First-principles data

1. a free-standing (-111) film of 2 cation layers cut from monoclinic (P21/c) Hf0.5Zr0.5O2, Hf and Zr in alternate planes, with 4 H2O taken up on each face per 44 Å² cell: r2SCAN+rVV10 (remark: not checked against measurements) effective coordination number (ECoN) of cation layer 1, counted from the surface (average of the two surfaces) 6.7
2. a free-standing (011) film of 5 cation layers cut from monoclinic (P21/c) HfO2, bare: r2SCAN+rVV10 (remark: not checked against measurements) cation layer 1 effective coordination number (layers numbered from the higher-vacuum-level side) 4.6, cation layer 2 effective coordination number (layers numbered from the higher-vacuum-level side) 6.0, cation layer 3 effective coordination number (layers numbered from the higher-vacuum-level side) 6.8, cation layer 4 effective coordination number (layers numbered from the higher-vacuum-level side) 6.4, cation layer 5 effective coordination number (layers numbered from the higher-vacuum-level side) 5.3